DFT results

| crystal | theory | remark | binding energy of the free neutral atom to the sheet (positive if bound) [eV] |
|---|---|---|---|
| interstitial Fe inside the layer in free-standing monolayer 2H-WSe2 | r2SCAN+rVV10 | the same atoms are lower as another defect; not checked against measurements | 1.08 |
| free-standing single layer of 1T-PtS$_{2}$ with one adsorbed molybdenum atom | r2SCAN+rVV10 | the same atoms are lower as another defect; not checked against measurements | 3.15 |
| single antimony atom adsorbed on a suspended GaS monolayer | r2SCAN+rVV10 | not checked against measurements | 0.18 |
| interstitial Cr inside the layer in free-standing monolayer 2H-MoSe2 | rev-vdW-DF2 | the same atoms are lower as another defect; not checked against measurements | 1.03 |